Calculated properties

When SbNbF8 (C2/m, No. 12) is calculated with PBE+D3(BJ), the density is 4.120 g/cm³, the mean distance to the nearest neighbour is 1.979 Å, the lattice constant a is 8.983 Å, the lattice constant b is 4.199 Å, the lattice constant c is 8.881 Å and the β of the conventional cell is 118.1 °.
We ran PBE+U on BaCo2Bi2O8 (R-3, No. 148) and found that its volume is 15.8 Å³/atom.